Formula  Symmetry  System  experimental value  Method  Remark  Result
Heusler Co2MnGa  Fm-3m  -  saturation moment per atom = 1.01 μB (L21, spontaneous magnetisation at 4.2 or 5 K)  r2SCAN+SOC  -  magnetic moment per atom 1.11 μB/atom
Ga₂Ge₂TeS  P2/m, monoclinic  -  -  TASK  doubtful: the result may owe much to the strain of another method's geometry  calculated band-gap energy 0.90 eV
LiFeI₄  I4̄, tetragonal  -  -  DFT-HSE06  not the ground state  magnetic moment per atom 0.83 μB/atom
Ag3Tl3TeSe5  Cm  -  -  DFT (LDA)  doubtful: it includes the strain energy of another functional's geometry  E_f -0.11 eV per atom
SrCaCdAsSb  Cmc21  -  -  DFT-HSE06  -  calculated band-gap energy 1.19 eV
YAu2AgGa2  P-3m1  -  -  AM05  -  density of states within about 0.2 eV of the Fermi energy 0.439 states/eV per atom
NaTlZnS₂  C2/m, monoclinic  -  -  DFT (LDA)  -  direction-averaged hole mass m_h (harmonic mean) 0.393 m_0
CsHO  Cmc2₁, orthorhombic  +3% biaxial strain in the (001) plane  -  DFT (LDA)  -  strain energy per atom 4.149 meV per atom; average of the two in-plane principal stresses (tension taken as positive) 1.355 GPa
ZrCu6Al  P4/mmm  -  -  MACE-MPA-0 (machine-learned potential)  -  lowest q = 0 optical phonon frequency ν_opt (minus sign if imaginary) 67.68 cm⁻¹
Ag3AlGa2O6  C2/m  -  -  GW (G0W0@r2SCAN)  -  calculated band-gap energy 2.39 eV
In₂PSb  Pmn2₁, orthorhombic  -  -  DFT-PBEsol  -  calculated band-gap energy 0.00 eV
Pb₂SnSTe₂  Imm2, orthorhombic  -  -  DFT-HSE06  -  mean atomic volume 31.3 Å³/atom
Cd₂Mg₃SSe₄  R3m, rhombohedral  -  -  MACE-MPA-0 (machine-learned potential)  -  bulk elastic modulus 46 GPa
In₂Bi₃SbTe₂  P1, triclinic  -  -  DFT-HSE06  -  calculated band-gap energy 0.00 eV
BaAsO₃  Fm3̄m, cubic  -  -  MACE-MPA-0+D3(BJ) (machine-learned potential)  -  mean atomic volume 13.5 Å³/atom
ZrMoSiGe  Pmm2, orthorhombic  -  -  DFT-HSE06  -  E_f -0.30 eV per atom
ScAl₃N₄  P3m1, trigonal  -0.5% biaxial strain in the (0001) plane  -  PET-MAD-S 1.6 (machine-learned potential)  -  strain energy per atom 0.635 meV per atom; average of the two in-plane principal stresses (tension taken as positive) -1.808 GPa
Pb₅SSe₃Te  I4mm, tetragonal  -  -  WC  -  E_f -0.55 eV per atom
VP₂  C2/m, monoclinic  -  -  DFT-r2SCAN  -  E_f -0.66 eV per atom
Ag2GaBO4  I-4  -0.75% biaxial strain in the (001) plane  -  DFT-HSE06  -  lowest q = 0 optical phonon frequency ν_opt (minus sign if imaginary) 74.18 cm⁻¹
YScCd  I4mm, tetragonal  -  -  DFT-r2SCAN  -  mean atomic volume 25.8 Å³/atom
AlB2-type VB₂  -  -  resistivity = 16 μΩ cm  DFT-r2SCAN  -  room-temperature resistivity 8.0 micro-ohm cm
CdY2Ag  P4/mmm  -1.2% biaxial strain in the (001) plane  -  optB86b-vdW  -  mean atomic volume 24.3 Å³/atom
BaSrZn₂SiGa  P3m1, trigonal  -  -  r2SCAN+SOC  -  E_f -0.43 eV per atom
LiCuInAlTe4  I-4  -  -  DFT-PBEsol  -  elastic modulus C33 56.65 GPa; elastic modulus C44 19.49 GPa; maximum phonon frequency at Γ (simulation cell) 369.3 cm⁻¹; mixing enthalpy with respect to I4̄ Cu₂InAlTe₄ and I4̄ Li₂InAlTe₄ 9.177 meV per atom; Hill-averaged Poisson ratio 0.320; polycrystalline longitudinal elastic wave velocity v_l 3.449 km/s
SrMg₆Ga₂  P4/mmm, tetragonal  -  -  BLYP  -  E_f -0.24 eV per atom
YZn₂GaAl  Imm2, orthorhombic  -  -  DFT-PBEsol  -  bulk elastic modulus 89 GPa
BaSrPt₂Ge₆  Amm2, orthorhombic  -  -  DFT (LDA)  doubtful: it includes the strain energy of another functional's geometry  mixing enthalpy with respect to I4mm BaPtGe₃ and I4mm SrPtGe₃ 2.206 meV per atom
Zr4Mo4Al3Ga  Amm2  -  -  mBEEF  -  density of states within about 0.4 eV of the Fermi energy 0.522 states/eV per atom
Pd₇Te  Fm3̄m, cubic  -  -  DFT-PBEsol  -  bulk elastic modulus 184 GPa
ZnCd₄SeTe₄  Imm2, orthorhombic  -  -  DFT-HSE06  without LO-TO splitting  highest phonon wavenumber at q = 0 (without LO–TO splitting) 185 cm⁻¹
K3Na6As2P  Immm  -3% biaxial strain in the (010) plane  -  PET-OMat-S (machine-learned potential)  without LO-TO splitting  highest phonon wavenumber at q = 0 (without LO–TO splitting) 202 cm⁻¹